Computed values

crystal & space group & case & functional & remark & result \\
\hline
Cu₂CaGeSe₄ & I4̄2m, no. 121 & - & r²SCAN+rVV10+SOC & doubtful: it includes the strain energy of another functional's geometry & heat of formation -0.70 eV/atom \\
WC-type ZrTe & - & Zr-site Ca, 25% Ca doping & DFT-LDA & - & density of states within about 0.4 eV of the Fermi energy 0.736 states/eV per atom \\